Calculations on SrMoO4 [I41/amd] with rSCAN (remark: doubtful: it includes the strain energy of another functional's geometry) yield an energy of formation of -2.77 eV per atom. Experimentally, SrMoO4 (I41/a) has a formation enthalpy of -371.3 kcal/mol (298 K).
With r2SCAN, we obtain for Fe-site Ga in FeSO₄ [Pnma] (1 in 8) a calculated widest gap near the Fermi level of 1.006 eV and a calculated gap between filled and empty levels of 0.000 eV.